Boltzmann equation in r²SCAN+U, with O's mass set to 32 run on MgNi₄O₈ (R-3m, rhombohedral), temperature: 300, mass of: O, mass: 32.0 (remark: without scattering by spins) finished: r2SCAN+U Boltzmann-transport lattice thermal conductivity κ_lat at 300 K, averaged over x, y and z, with the mass of one element artificially changed = 23.81 W/m-K, κ_L along the highest-κ_L direction with one element's mass modified (BTE, r²SCAN+U, 300 K) = 32.21 W/m-K, r2SCAN+U BTE phonon thermal conductivity κ_ph in the direction of poorest heat conduction at 300 K, with one element's atomic mass changed = 7.03 W/m-K, lattice thermal conductivity anisotropy ratio κ_max/κ_min at 300 K (BTE, r2SCAN+U, one element's mass changed) = 4.58, directionally averaged lattice thermal conductivity of the isotopically pure crystal at 300 K from the Boltzmann transport equation using r²SCAN+U, with an altered atomic mass for one element = 24.58 W/m-K, r²SCAN+U phonon BTE thermal conductivity in the a direction at 300 K with a modified mass for one atomic species = 32.21 W/m-K